{"compound": "NbS3-I", "space_group": "P-1", "method": "G₀W₀@r²SCAN, with spin-orbit coupling where it matters, at 300 K", "G0W0 electron density-of-states effective mass [m0]": 1.22}
{"compound": "Ag2HgGeTe2S2", "space_group": "C2", "method": "G₀W₀@r²SCAN, with spin-orbit coupling where it matters, at 300 K", "G0W0 electron density-of-states effective mass [m0]": 0.12}
{"compound": "PdGeS", "space_group": "P213, cubic", "system": "start: r²SCAN, carriers: electrons", "method": "G₀W₀@r²SCAN, with spin-orbit coupling where it matters, at 300 K", "G0W0 electron density-of-states effective mass [m0]": 3.23}
{"compound": "Sc14LiNa6As7S14", "space_group": "P-3, trigonal", "method": "G₀W₀@r²SCAN, with spin-orbit coupling where it matters, at 300 K", "G0W0 electron density-of-states effective mass [m0]": 1.25}